First-principles data

Crystal, Symmetry, System, Theory, Lattice constant a [Å], b [Å], Cell length c [Å], D_calc [g/cm3], avg. NN distance rNN [Å], Distance from silicon to the closest atom in its first coordination shell [Å]
Zr2FeSi2, "C2/m, no. 12", -0.5% uniaxial deformation along [001], r²SCAN, 9.859, 3.909, 9.418, 6.131, 2.458, 2.244